[transition-state theory on rev-vdW-DF2//r²SCAN+rVV10] bare (0001) face of ruthenium, reaction Ru(tmm)(CO)3 → Ru(tmm)(CO)2* + CO* (Ru(tmm)(CO)3 = tricarbonyl(trimethylenemethane)ruthenium) at a full inhibitor layer of butanoic acid (bound by nPrCOOH → C4H7O2* + ½ H2; 6.3 per nm²), surface cell area 1.57 nm², p = 10 Pa (remark: not checked against measurements; a surface atom is drawn up, over an unknown barrier; from a constrained structure, not a true saddle; the inhibitors move aside, over an unknown barrier; the top may be a constrained point on the way into the layer; with estimated vibrations): common logarithm of the forward reaction rate coefficient (per second, from the adsorbed state) at 250 °C = -52.6